Computed values

With ωB97X-D3(BJ), we obtain for the gas-phase addition OsO4 + H2S → OsO3(OH)(SH) a Hirshfeld charge of the osmium atom in the product of 0.83 e.